{"formula": "unsupported (101) nanosheet comprising 6 cationic layers of t-Hf0.5Zr0.5O2 (P42/nmc)", "case": "Miller indices for a 3.6 × 3.6 × 5.2 Å cell, alternating Hf and Zr planes, unpassivated, 1 Ba_Hf + 1 V_O per 45 Å² cell, dopants in the surface cation layer", "xc": "r2SCAN+rVV10", "remark": "not checked against measurements; the doped film is only metastable", "solution energy (taking up rock-salt BaO and giving off monoclinic HfO2) [eV per Ba]": -1.888, "change on doping in the vacuum-level step (face near the dopants minus far face) [eV]": -1.23}
{"formula": "unsupported (101) nanosheet comprising 6 cationic layers of t-ZrO2 (P42/nmc)", "case": "indexing cell: 3.6 × 3.6 × 5.2 Å, surfaces: bare, defects per 45 Å² cell: 1 Ba_Zr and 1 V_O, dopant position: outermost cation layer", "xc": "one-shot HSE06 on r2SCAN+rVV10 orbitals and geometries", "remark": "not checked against measurements", "solution energy (taking up rock-salt BaO and giving off monoclinic ZrO2) [eV per Ba]": -1.942}
{"formula": "free-standing (001) slab of monoclinic (P21/c) HfO2 with 6 cation layers", "case": "dopants in the second cation layer: 1 Ba for Hf and 1 O vacancy in a bare 2×1 cell of 53 Å²", "xc": "LDA on r2SCAN+rVV10 geometries", "remark": "not checked against measurements", "solution energy (taking up rock-salt BaO and giving off monoclinic HfO2) [eV per Ba]": 0.618, "change on doping in the vacuum-level step (face near the dopants minus far face) [eV]": 0.00}